Calculated properties

We ran PBE on the tetragonal F2Sn (001) surface in P41212 (8.5-Å-thick slab) and found that its ionization potential is 5.92 eV.
We ran PBEsol on the (001) surface of TiSiO4 in P2/c (6.7 Å film) and found that its ionization potential is 6.00 eV.
When the tetragonal ordered Ge0.5Si0.5O2 (001) surface in P-421m (11.2-Å-thick slab) is calculated with LDA, the ionization potential is 6.75 eV.
When the orthorhombic GeHfO4 (100) surface in Cmmm (6.6-Å-thick slab) is calculated with HSE06@PBE, the ionization potential is 9.29 eV.
When the tetragonal HfO2 (101) surface (11.9-Å-thick slab) is calculated with PBEsol, the ionization potential is 6.83 eV.
We ran PBE on the cubic OZn (110) surface in F-43m (4.9-Å-thick slab) and found that its ionization potential is 5.89 eV. Measurements on OZn (P63mc) find an ionisation energy of 7.92 eV.
We ran PBE on the rhombohedral AsBiGaIn (11-20) surface in R3m (8.8-Å-thick slab) and found that its ionization potential is 4.31 eV.
When the beta-Ge3N4 (0001) surface in P63/m (7.7-Å-thick slab) is calculated with revPBE, the ionization potential is 5.81 eV.
When a sheet of MgCdCl2Br2 in Cm (1 layer) is calculated with RPBE+D3, the ionization potential is 7.20 eV.
We ran rev-vdW-DF2 on the (0001) surface of corundum-type In2O3 in R-3c (4.9 Å film) and found that its ionization potential is 5.87 eV. Experiment gives In2O3 (Ia-3) an ionisation energy of 8.15 eV.
We ran HSEsol on the monoclinic ordered Cd0.6Zn0.4S (010) surface in Cm (6.0-Å-thick slab) and found that its ionization potential is 6.59 eV.
When the orthorhombic Au2GeK2Se4 (010) surface in Fddd (10.5-Å-thick slab) is calculated with r2SCAN, the ionization potential is 5.33 eV.
When a nanosheet of rhombohedral SeTeZr in R3m (2 layers thick) is calculated with rSCAN, the ionization potential is 5.83 eV.
We ran PBE on the monoclinic ordered ZnS0.6Te0.4 (100) surface in C2 (8.9-Å-thick slab) and found that its ionization potential is 5.18 eV.
When the (0001) surface of α-quartz GeO2 in P3221 (9.6 Å film) is calculated with RPBE, the ionization potential is 8.05 eV.
We ran PBE on the (11-20) surface of BeGePAs in R3m (3.8 Å film) and found that its ionization potential is 5.56 eV.
When the trigonal BaS3Zr (11-20) surface in P3m1 (6.7-Å-thick slab) is calculated with HSE06@PBE, the ionization potential is 6.01 eV.
We ran HSE06@PBE on a nanosheet of monoclinic ordered InTe0.5Se0.5 in C2/m (1 ML) and found that its ionization potential is 5.50 eV.
We ran PBE on the (11-20) surface of InAlSb2 in R3m (9.1 Å film) and found that its ionization potential is 4.74 eV.
When a nanosheet of monoclinic Mo2S5Se3W2 in Cm (1 ML) is calculated with r2SCAN+D3(BJ) (remark: doubtful), the ionization potential is 5.66 eV.
When the tetragonal InN4Sc2Y (100) surface in I-4m2 (11.6-Å-thick slab) is calculated with PBEsol, the ionization potential is 3.77 eV.
We ran r2SCAN on the orthorhombic Au2O3 (010) surface in Fdd2 (6.4-Å-thick slab) and found that its ionization potential is 6.70 eV.
We ran PBE on the B1 AgCl (001) surface (11.2-Å-thick slab) and found that its ionization potential is 5.64 eV. Experimentally, AgCl (Fm-3m) has an ionisation energy of 7.55 eV (UPS).
When the (111) surface of cubic BaF2 in Fm-3m (14.5 Å film) is calculated with r2SCAN, the ionization potential is 7.60 eV.